First-principles data

| Compound | Space group | Case | Method | Remark | Result |
|---|---|---|---|---|---|
| bare CoSi2(111) slab whose topmost trilayer is Si–Co–Si | - | C atom (bonded to 3 H and N; one of 4 alike) of intact adsorbed Hf(NEtMe)4, adsorbed at an areal density of 0.91/nm² | PBEsol ΔSCF on r²SCAN+rVV10 geometries | not checked against measurements | core-level C 1s binding-energy shift (relative to C bonded to 3 H and N in gaseous Hf(NEtMe)4, after adding the adsorbate-free surface's work function) -0.16 eV |
| clean a-InGaZnO4 slab | - | C atom (in CH3; bonded to 3 H, and to In of the surface) of reacted ZnMe2 (split into CH3Zn (on O) and CH3 (on In)), adsorbed at an areal density of 0.86/nm² | HSE06 ΔSCF on r²SCAN+rVV10 geometries | not checked against measurements; one small patch, and a learned potential made the glass; other products may be lower | core-level C 1s binding-energy shift (relative to C bonded to 3 H and Zn in gaseous ZnMe2) 0.14 eV |
| bare Ru(0001) | - | C atom (in C10H10ClHf; bonded to H, 2 C and Hf; one of 8 alike) of reacted HfCp2Cl2 (split into C10H10ClHf (on Ru) and Cl (on Ru)), coverage 0.99 per nm² | RPBE ΔSCF on r²SCAN+rVV10 geometries | not checked against measurements; other products may be lower; a charge-transfer final state, so the main line may lie higher | core-level C 1s binding-energy shift (relative to C bonded to H, 2 C and Hf in gaseous HfCp2Cl2, after adding the adsorbate-free surface's work function) -0.94 eV |
| (101) surface of α-cristobalite SiO2 with a single-silanol density of 4.9 nm⁻² | - | C atom (in C11H24N3Zr; bonded to H, 2 C and Zr; one of 5 alike) of reacted ZrCp(NMe2)3 (turned into C11H24N3Zr (with H from the slab, on O)), adsorbed at an areal density of 0.61/nm² | PBEsol ΔSCF on r²SCAN+rVV10 geometries | not checked against measurements; other products may be lower | core-level C 1s binding-energy shift (relative to C bonded to H, 2 C and Zr in gaseous ZrCp(NMe2)3) 0.52 eV |
| bare Cu(111) | - | C atom (bonded to 2 F and C, and to Cu of the surface; one of 2 alike) of intact adsorbed C2F4, coverage 1.14 per nm² | r²SCAN ΔSCF on r²SCAN+rVV10 geometries | not checked against measurements | binding-energy shift ΔEB of the C 1s level from that of C bound to 2 F and one C in gaseous C2F4 after addition of the adsorbate-free surface's work function φ -4.75 eV; initial-state (IS) contribution to the C 1s core-electron binding energy (CEBE) shift from C coordinated by 2 F and one C in gaseous C2F4, corrected by adding the adsorbate-free substrate's work function -0.96 eV; C 1s final-state shift vs. C bonded to 2 F and one C in gas-phase C2F4 after addition of the adsorbate-free substrate's work function -3.79 eV |
| bare, distorted (100) surface of cubic TaN | - | C atom (in C2H3O; bonded to 3 H and C) of reacted acetic acid (split into C2H3O (on Ta) and OH (on Ta)), adsorbed at an areal density of 0.65/nm² | PBEsol ΔSCF on r²SCAN+rVV10 geometries | not checked against measurements; the thin slab distorts; the surface is metastable, as it has a lower form; the slab is probably too thin, so it may be 0.4 eV off; other products may be lower | binding-energy shift ΔEB of the C 1s level from that of C bound to 3 H and one C in gaseous AcOH after addition of the adsorbate-free surface's work function φ -3.14 eV |
| amorphous HfO2 with 6.7 OH groups/nm² | - | C atom (bonded to 3 H and N; one of 2 alike) of intact adsorbed HNMe2, adsorbed at an areal density of 0.84/nm² | r²SCAN ΔSCF on r²SCAN+rVV10 geometries | not checked against measurements; one small patch, and a learned potential made the glass | core-level C 1s binding-energy shift (relative to C bonded to 3 H and N in gaseous HNMe2) -0.63 eV; initial-state part of the C 1s shift (relative to C bonded to 3 H and N in gaseous HNMe2) 0.65 eV; final-state (screening) part of the C 1s shift (relative to C bonded to 3 H and N in gaseous HNMe2) -1.28 eV |
| 4H-silicon carbide | P63mc | interstitial Si, 4H polytype, charge -2, on the Si site with 4 C at 1.88 to 1.89 Å, atom: C with 4 Si at 1.78 to 1.92 Å, 1.9 Å from the defect | r²SCAN ΔSCF | such values missed their lab check | C 1s BE shift referenced to the same crystallographic site in the pristine host -1.51 eV; C 1s BE shift referenced to the mean over C sites in the pristine host -1.49 eV; initial-state term of ΔEB(C 1s) (defective minus perfect crystal, same site) -1.22 eV; final-state contribution to the C 1s core-level shift relative to the same site in the perfect crystal -0.29 eV |
| Ir(111)-(2×2)-O (θ = 1/4, fcc sites) | - | C atom (bonded to 2 O and C, and to O of the surface) of intact adsorbed CF3COOH, adsorbed at an areal density of 0.98/nm² | r²SCAN ΔSCF on r²SCAN+rVV10 geometries | not checked against measurements; at best metastable, as a reacted form is lower; a bond of the surface opens | binding-energy shift ΔEB of the C 1s level from that of C bound to 2 O and one C in gaseous CF3COOH after addition of the adsorbate-free surface's work function φ -2.89 eV; initial-state (IS) contribution to the C 1s core-electron binding energy (CEBE) shift from C coordinated by 2 O and one C in gaseous CF3COOH, corrected by adding the adsorbate-free substrate's work function 0.48 eV; C 1s final-state shift vs. C bonded to 2 O and one C in gas-phase CF3COOH after addition of the adsorbate-free substrate's work function -3.37 eV |
| clean m-ZrO2(-111) | - | C atom (bonded to H, 2 C and Ru, and to Zr of the surface) of intact adsorbed Ru(EtCp)2, adsorbed at an areal density of 0.75/nm² | HSE06 ΔSCF on r²SCAN+rVV10 geometries | not checked against measurements | core-level C 1s binding-energy shift (relative to C bonded to H, 2 C and Ru in gaseous Ru(EtCp)2, 1.43, 1.43 and 2.18 Å from its heavy neighbours) -0.04 eV |
| clean TiN(100) slab | - | C atom (bonded to 2 H and 2 C; 3.2 Å above the adsorbate-free surface's top heavy atom) of intact adsorbed butanal, adsorbed at an areal density of 0.86/nm² | PBEsol ΔSCF on r²SCAN+rVV10 geometries | not checked against measurements; the hole is probably overscreened in this small cell | core-level C 1s binding-energy shift (relative to C bonded to 2 H and 2 C in gaseous butanal, 1.50 and 1.52 Å from its heavy neighbours, after adding the adsorbate-free surface's work function) -3.16 eV |
| clean RuAl(110) slab | - | C atom (in C8H10O2Ru; bonded to O and Ru, and to 2 Ru and Al of the surface; one of 2 alike) of reacted tricarbonyl(2,3-dimethylbutadiene)ruthenium (split into C8H10O2Ru (on Al and Ru) and CO (on Ru)), adsorbed at an areal density of 1.00/nm² | RPBE ΔSCF on r²SCAN+rVV10 geometries | not checked against measurements; other products may be lower | C 1s core-level shift (CLS), vacuum-referenced by adding the adsorbate-free surface's work function, from the C with bonded neighbors O and Ru in gaseous Ru(dmbd)(CO)3 -2.92 eV |